First-principles data

the gas-phase protolysis TaH3Cp2 + N2H4 → TaH3(NH2NH)Cp + CpH was studied in ωB97X-D3(BJ), where its activation entropy at 298 K and 1 bar relative to the separated reactants on the singlet surface equals -168.0 J/(mol K) and its ΔE_ZPE (singlet TS minus separated reactants) equals -8.2 kJ/mol.

Within r2SCAN on HSE06 geometries, a niobium-for-zirconium substitution (NbZr) in m-zirconium(IV) oxide (charge 0, spin 1/2, about C1 symmetry, nucleus: O with 1 Nb at 2.00 Å and 2 Zr at 2.10 to 2.15 Å, 2.0 Å from the atom with the most spin) is found to have a local spin population from Voronoi analysis of 0.025 electrons.

Within ωB97M-V/C-PCM//B3LYP-D4, Si–O scission by 2 HF(aq) in the Si(OSiH3)(OH)F-OSiH3 cluster representing SiO2 (3 further explicit waters, etchant at 1 mol/L, its parts already together, associative path) (remark: this method missed its lab check; the change with temperature is unreliable) is found to have a log10 of the per-bond transition state theory rate in s⁻¹ at 80 °C with 1 M preformed etchant complex of 2.1.

Within PBEsol, a 3-atom Ni cluster on β-Si3N4(10-10) with 4.5 NH2 and 4.5 NH per nm² (lowest form found, unreacted with the surface) (remark: the same calculation in r2SCAN+rVV10 missed its lab check; may include a change of the surface itself; an atom lies within the surface; rests on an intact structure that is metastable against reacting with the surface; the flat form isn't level) is found to have a detachment energy of one atom to an isolated adatom of 1.78 eV.